First-principles data

Formula  Space group  Case  Theory  Result
trigonal Al3In3N5P  P3m1, no. 156  on the lattice of Ga3Al3N5P  r²SCAN  electronic density of states near the Fermi level (within about 0.4 eV) 0.081 states/eV per atom
Pt3NiAl4  R3  +3% uniaxial strain along [11-20]  EAM (force field)  volume per atom 14.8 Å³/atom
L11 PdPt  -  -1% biaxial strain in the (0001) plane  PET-OMat-S (machine-learned potential)  volume per atom 15.2 Å³/atom
VSn3S7Se  P3m1  -  DFT-LDA  net spin moment 0.09 μB/atom
monoclinic In2BrI  Cm, no. 8  +1% biaxial strain in the (001) plane  HSE06@PBE  calculated band gap Eg 0.89 eV
trigonal Nb4CN3  P3m1, no. 156  -2.25% biaxial strain in the (0001) plane, other dimensions held  r²SCAN  electronic density of states near the Fermi level (within about 0.2 eV) 0.308 states/eV per atom; total energy per atom referenced to zero strain 20.60 meV atom⁻¹; mean in-plane normal stress in the tension-positive convention -11.11 GPa
tetragonal InBSb2  P-4m2, no. 115  +3% biaxial strain in the (100) plane  PBEsol+SOC  calculated band gap Eg 0.00 eV
hexagonal MoWV2S8  P-6m2, no. 187  -2% uniaxial strain along [1-100]  PBE+D3(BJ)  net spin moment 0.12 μB/atom
VCo4Si10  I4/mmm  -  GGA-PBE  volume per atom 13.4 Å³/atom
MgZnSe2  Cm  +0.8% biaxial strain in the (100) plane  r²SCAN  average electron effective mass 0.18 mₑ
LiBiCl4  -  sheet, -1.5% biaxial strain in its plane  HSE06@PBE  ionization potential (IP) 8.19 eV
zinc blende SiGe  F-43m, no. 216  +2.4% biaxial strain in the (110) plane  GFN1-xTB (tight binding)  volume per atom 23.9 Å³/atom